Crystal & Symmetry & Functional & MLIP-relaxed volume [Å^3/atom] & Formation energy ΔE$_f$ with structures relaxed and evaluated by a machine-learned interatomic potential [eV per atom] & ΔE$_{MLIP}$ vs. competing phases (all phases MLIP-relaxed) [meV/atom] & observed \\
\hline
Sr2Mn2NiSb4 & P4mm & the learned potential PET-OMATPES, at its own relaxed structure and not DFT's & 25.64 & -0.662 & 65 & - \\
LiRhBi$_4$ & I422 & the learned potential PET-MAD, at its own relaxed structure and not DFT's & 23.87 & -0.116 & 150 & - \\
Hf4AsTe3 & P63/mmc & the learned potential PET-MAD, at its own relaxed structure and not DFT's & 22.67 & -0.838 & 97 & - \\
GdTa$_2$B$_6$ & P6$_3$/mmc & the learned potential PET-OMATPES, at its own relaxed structure and not DFT's & 10.50 & -0.640 & 111 & - \\
Ba$_5$Cu$_2$B$_2$O$_{10}$ & P1 & the learned potential PET-MAD, at its own relaxed structure and not DFT's & 18.16 & -2.436 & 122 & - \\
lithium iron(III) oxide & P$\bar{3}$1m & the learned potential PET-OMATPES, at its own relaxed structure and not DFT's & 8.58 & -1.776 & 86 & LiFeO2 (cubic, Fm-3m): formation enthalpy -769 kJ/mol (298 K) \\
Pt$_4$Si$_3$P$_2$S$_3$ & R3 & the learned potential PET-MAD, at its own relaxed structure and not DFT's & 16.21 & -0.806 & 9 & - \\
Ce$_2$Mn$_2$Zn$_6$Al$_9$ & R$\bar{3}$m & the learned potential PET-OMATPES, at its own relaxed structure and not DFT's & 16.85 & -0.293 & 62 & - \\
KLi$_2$Ag$_2$ & I4/mmm & the learned potential PET-MAD, at its own relaxed structure and not DFT's & 24.63 & 0.043 & 180 & - \\
Ta$_4$AsTe$_5$ & Cm & the learned potential PET-MAD, at its own relaxed structure and not DFT's & 26.92 & -0.423 & 46 & - \\
SrNi3Sb2 & P6/mmm & the learned potential PET-OMATPES, at its own relaxed structure and not DFT's & 18.97 & -0.282 & 197 & - \\
K2Ru2F11 & I4/mmm & the learned potential PET-MAD, at its own relaxed structure and not DFT's & 17.58 & -2.138 & 77 & - \\
CoNi$_2$B & Cmcm & the learned potential PET-OMATPES, at its own relaxed structure and not DFT's & 9.25 & -0.143 & 76 & - \\
FeTiSiO5 & C2/c & the learned potential PET-OMATPES, at its own relaxed structure and not DFT's & 11.24 & -2.689 & 0.0 & - \\
Mn$_8$O$_9$ & P$\bar{3}$1m & the learned potential PET-OMATPES, at its own relaxed structure and not DFT's & 10.94 & -1.950 & 31 & - \\
CaRu$_6$P$_6$ & Fmmm & the learned potential PET-MAD, at its own relaxed structure and not DFT's & 17.42 & -0.675 & 103 & - \\
Pb$_2$CuMoO$_6$ & P2$_1$/m & the learned potential PET-MAD, at its own relaxed structure and not DFT's & 17.41 & -1.491 & 91 & - \\
LiCr$_2$O$_4$ & Pmc2$_1$ & the learned potential PET-OMATPES, at its own relaxed structure and not DFT's & 9.44 & -2.390 & -14 & - \\
TlGd$_3$O$_6$ & C2/m & the learned potential PET-OMATPES, at its own relaxed structure and not DFT's & 14.44 & -2.991 & 2 & - \\
Ti2Co3Be & P63/mmc & the learned potential PET-OMATPES, at its own relaxed structure and not DFT's & 11.47 & -0.302 & 88 & - \\
NdRhPd$_5$Pb & Immm & the learned potential PET-OMat, at its own relaxed structure and not DFT's & 17.67 & -0.405 & 89 & - \\
WFeP & Cmcm & the learned potential PET-OMATPES, at its own relaxed structure and not DFT's & 11.71 & 0.033 & 334 & - \\
BaAlSiSb & P4/nmm & the learned potential PET-MAD, at its own relaxed structure and not DFT's & 27.77 & -0.558 & 120 & - \\
Pt6Cu2Al7 & R-3 & the learned potential PET-MAD, at its own relaxed structure and not DFT's & 15.80 & -0.884 & 64 & - \\